First-principles data

compound; system; theory; remark; Ea(molecular desorption, 250 °C) in the Arrhenius rate law [eV]; common logarithm of k_des in s⁻¹ for the molecularly adsorbed species leaving intact at 150 °C; common logarithm of k_des in s⁻¹ for the molecularly adsorbed species leaving intact at 250 °C; common logarithm of k_des in s⁻¹ for the molecularly adsorbed species leaving intact at 350 °C
bare Cu(111); "tetrakis(dimethylamido)hafnium adsorbed on a full inhibitor layer of isopropanol (bound by iPrOH → C3H7O* + ½ H2; 3.4 per nm²), less one molecule per cell,, 1.48 nm² cell"; transition-state theory on optB88-vdW//r²SCAN+rVV10; "not checked against measurements; with estimated vibrations"; 1.02; 6.9; 9.3; 10.8